DFT results

Ge3Li4Sr (P4/mmm) by r²SCAN => density 3.295 g/cm^3, average nearest-neighbor distance 2.660 Å, a 4.399 Å, unit cell dimension c 8.680 Å, average distance from the Li site to its 5 nearest neighbors 2.759 Å
beta-cobalt(II) pyrophosphate, uud spin arrangement by PBEsol => calculated energy band gap 0.00 eV